Computed values

We ran r2SCAN+rVV10 on the reaction N-H* + SiH2(NHtBu)2 → N-SiH(NHtBu)2* + H2 (first ligand exchange) on β-Si3N4(0001) with 6.0 NH2 and 6.0 NH per nm² (1.50 nm² cell) (remark: charges from the smooth valence density) and found that its atoms-in-molecules (Bader) charge on the reacting nitrogen in the activated complex is -1.89 e and its atoms-in-molecules (Bader) charge on the reacting silicon in the activated complex is 2.98 e.